Computed values

- NiPt5Ag2 (I4/mmm): r²SCAN mean Bader charge (Ni) 0.58 e, mean Bader charge (Pt) -0.21 e, mean Bader charge (Ag) 0.23 e
- tetragonal Mg4InSn5 (P4/mmm): r²SCAN mean Bader charge (Mg) 1.46 e, mean Bader charge (In) 0.17 e, mean Bader charge (Sn) -1.20 e